Calculated properties

At the the study of doping limits (r2SCAN, against HSE06's band edges) level, BaSnTeSe (P4/nmm) shows a p-type pinning energy relative to the VBM of -0.36 eV and an n-type Fermi-level limit below E_C of 0.45 eV.

According to r2SCAN meta-GGA, LiCu6O8F (R3m) has a net spin moment of 0.12 Bohr magnetons per atom.

At the r2SCAN meta-GGA level, SrSc2O4 (Cmcm) shows a ρ of 4.56 g cm⁻³, a decomposition energy ΔE_d (compound minus competing phases) of 32 meV atom⁻¹ and a cohesive energy E_c of 6.63 eV atom⁻¹. When SrSc2O4 (Pnma) is measured, the density is 4.59 g/cm³.

At the r2SCAN meta-GGA level, CdBe2S3 (Cmc2_1) shows a G of 43 GPa and an E of 110 GPa.

At the HSEsol level, Ag8In8SbTe7S7At (P1) shows a decomposition energy ΔE_d (compound minus competing phases) of 58 meV atom⁻¹.

According to r2SCAN+U, FeGa7(BAs4O16)(AsO4)5 (C2) has a decomposition energy ΔE_d (compound minus competing phases) of 14 meV atom⁻¹.

According to r2SCAN+rVV10, the Tl2WO4(001) surface (P2_12_12_1) has an E_surf of 0.32 J/m2.

According to r2SCAN+rVV10, Cu2TeSe2 (C2) has a bulk elastic modulus of 68 GPa.

According to r2SCAN+D4, the Sc2TaS6(001) surface (C2/m) has an electron work function of 6.79 eV.

At the r2SCAN meta-GGA level, YBe2B13 (C2/m) shows a formation energy from the elements of -0.13 eV atom⁻¹.

According to HSE06 hybrid DFT, Ag4Zn4Sn3O12 (P3m1) has a computed band-gap energy (incl. SOC) of 1.76 eV, a ρ of 6.50 g cm⁻³ and a decomposition energy ΔE_d (compound minus competing phases) of 58 meV atom⁻¹.

According to r2SCAN meta-GGA, hexagonal InN has a G of 57 GPa and an E of 150 GPa.